Computed values

mBEEF predicts that the point defect Bi_Mg in chalcopyrite MgGeP2 (site fraction 1/10) has a net spin moment of the cell of 1 μB and a largest spin moment on one atom of 0.193 μB.
r2SCAN+D3(BJ) predicts that the point defect Na_Ca (site 1 of 2) in two-layer pseudowollastonite (CaSiO3) (site fraction 1/6) has a net spin moment of the cell of 1 μB and a largest spin moment on one atom of 0.093 μB.